First-principles data

- HfSiC2 (#186): DFT-PBE hole mass (harmonic mean over directions) 1.415 m_e
- cubic strontium titanium trioxide, [001] axis strained uniaxially by +1%: DFT-PBE (remark: doubtful) hole mass (harmonic mean over directions) 1.207 m_e
- Zr2LaNaO6 (#51), Pmma ordering, 67% unlike pairs: LAK hole mass (harmonic mean over directions) 1.883 m_e
- TiGe3O8 (#12): DFT-PBEsol hole mass (harmonic mean over directions) 1.437 m_e
- TiHfSr2O6 (#38): vdW-DF-cx (remark: doubtful) hole mass (harmonic mean over directions) 1.299 m_e
- silver plumbite (#15), ε_biax = -4.5% in the (001) plane, all other strains zero: DFT-r2SCAN (remark: doubtful) hole mass (harmonic mean over directions) 1.032 m_e
- Cd4Mg2Se3Te3 (#156), [11-20] axis strained uniaxially by -0.8%: DFT-PBEsol hole mass (harmonic mean over directions) 0.230 m_e, energy relative to the unstrained cell 0.275 meV/atom, uniaxial stress, positive in tension -0.320 GPa
- CsKH6SnO6 (R3), +1% biaxial strain in the (0001) plane: GLLB-SC (remark: doubtful) hole mass (harmonic mean over directions) 3.557 m_e
- AlGa4P4As (#44): PW91 hole mass (harmonic mean over directions) 0.220 m_e
- SnSi2O6 (#21): DFT-r2SCAN hole mass (harmonic mean over directions) 1.955 m_e
- Hf2PbCaO6 (#123): DFT-PBE (remark: doubtful) hole mass (harmonic mean over directions) 1.815 m_e
- ZnNaCO3F (#187), 2 GPa: mBJ (remark: doubtful) hole mass (harmonic mean over directions) 3.810 m_e
- HfNiPb (F-43m): DFT-PBEsol (remark: doubtful: the gap is so narrow that the bands may be inverted) hole mass (harmonic mean over directions) 0.461 m_e
- Hf2SrBaO6 (#123): GLLB-SC (remark: doubtful) hole mass (harmonic mean over directions) 1.498 m_e
- InB7N8 (#44): PBE+D3(BJ) (remark: doubtful: the gap is so narrow that the bands may be inverted) hole mass (harmonic mean over directions) 0.700 m_e
- cubic CsGeI3 (Pm-3m): SCAN hole mass (harmonic mean over directions) 0.050 m_e
- CaTi2O5 (Pmmn): GFN1-xTB (tight binding) (remark: doubtful: it relaxed to a cell whose proportions differ from the given one's by over 8%) hole mass (harmonic mean over directions) 0.684 m_e
- BiLi6AgO6 (#166): mBJ hole mass (harmonic mean over directions) 1.259 m_e
- magnesium titanium trioxide (#140): DFT-PBE (remark: doubtful) hole mass (harmonic mean over directions) 0.647 m_e
- Sc2GaAlO6 (P-6m2), -0.75% uniaxial strain along [1-100]: SCAN hole mass (harmonic mean over directions) 1.191 m_e
- ordered ZnSe0.4Te0.6 (#8): GLLB-SC hole mass (harmonic mean over directions) 0.221 m_e
- Cs3BrI2 (#123), ε_biax = +1% in the (001) plane: DFT-PBEsol hole mass (harmonic mean over directions) 1.065 m_e, energy relative to the unstrained cell 0.738 meV/atom, mean in-plane stress, positive in tension 0.291 GPa
- LaLuGa2O6 (I-42m): DFT-PBEsol (remark: doubtful) hole mass (harmonic mean over directions) 0.987 m_e
- BiSbTe3, sheet: DFT-PBEsol (remark: doubtful) hole mass (harmonic mean over directions) 0.252 m_e
- K3NaS2O8 (P-3m1), -1.2% biaxial strain in the (10-10) plane: DFT-PBEsol (remark: doubtful) hole mass (harmonic mean over directions) 5.315 m_e
- InCuCl4 (#10): optB88-vdW (remark: doubtful) hole mass (harmonic mean over directions) 4.027 m_e
- dimagnesium diphosphate (#12), same cell size and shape as Mg2As2O7: LAK hole mass (harmonic mean over directions) 2.613 m_e
- ordered ZrSe1.5S0.5, ultrathin sheet, under an in-plane biaxial strain of -1.5%: MS2 hole mass (harmonic mean over directions) 0.203 m_e, energy relative to the unstrained cell 5.691 meV/atom, mean in-plane stress, positive in tension -1.361 N/m
- calcium hafnium oxide (#221), same cell size and shape as CaTiO3: DFT-PBEsol hole mass (harmonic mean over directions) 0.526 m_e
- cubic zirconium(IV) oxide, 9 GPa: DFT-PBEsol hole mass (harmonic mean over directions) 0.697 m_e
- PbHfSr2O6 (#225), 1.5 GPa: DFT-r2SCAN (remark: doubtful) hole mass (harmonic mean over directions) 1.250 m_e
- Mg2Cd2S3Te (#156): DFT-PBE hole mass (harmonic mean over directions) 0.280 m_e, shear modulus (Hill average) 16.41 GPa, Young's modulus (Hill average) 44.14 GPa, elastic constant C11 72.04 GPa, elastic constant C12 38.41 GPa